First-principles data

formula, case, functional, remark, "solute binding energy relative to a substitutional site in bulk RuAl, negative if bound [eV]"
Si_Ru substitutional defect at the Σ9 (221)[1-10] symmetric tilt GB in RuAl (CsCl type), "substituting on the most compressed Ru site, one solute atom per 0.80 nm²", r2SCAN, not checked against measurements; the solute relaxes over 1 Å off that site, -1.06